DFT results

When an extra B atom in amorphous Ti35Al15N50 (relaxed from the largest voids, mean over sites) is calculated with PBEsol on r²SCAN geometries (remark: not checked against measurements; a learned potential made the glass; the glass settled further at some sites), the dissolution energy relative to bulk B is 0.44 eV. When an O atom (neighbours In at 2.11 Å (which has 5 O), In at 2.14 Å (5 O), In at 2.33 Å (6 O), In at 2.39 Å (6 O); 2.53 Å from the defect) at an O vacancy (charge +2; the missing O was bonded to 3 In; nearest metals In at 2.3 Å, In at 2.3 Å, In at 2.6 Å, In at 3.0 Å and In at 3.5 Å) in amorphous In2O3 is calculated with r²SCAN ΔSCF (remark: not checked against measurements; a learned potential made the glass; includes a lasting rearrangement of the glass; without the cell's charged background, about 0.2 eV higher per unit of positive charge), the O 1s XPS binding energy shift vs. the mean over O atoms in the defect-free film is 0.18 eV. We ran r2SCAN on Ca on Ga's site next to a vacancy of O in β-Ga2O3 (C2/m) (on the Ga site with 4 O neighbours at a mean 1.84 Å and the O site with 3 Ga neighbours at a mean 1.91 Å, net spin 1 μB at charge +2 and 0 μB at charge +1, in a metastable form at charge +1) (remark: one charge would lose its carrier to a band; the host also self-traps holes; from an extrapolated curve; such barriers missed their lab check, and real ones can be far lower) and found that its hole capture barrier E_b (classical, CCD, initial charge state q = +1) is 0.34 eV and its Marcus-theory energy barrier to hole capture, initial charge +1 is 0.35 eV. When the etch step (*NH)SiF3 + HCl(g) → *NH2 + SiClF3(g) (HCl breaking the last Si-N back bond) on α-cristobalite SiO2(101) with 4.9 single silanols per nm² (1.63 nm² cell) is calculated with r²SCAN+rVV10 (remark: the reference surface relaxed to a lower form), the shift in the out-of-plane dipole per cell relative to the pre-step surface (positive toward vacuum, after reaction and loss of any volatile product) is 0.20 e Å.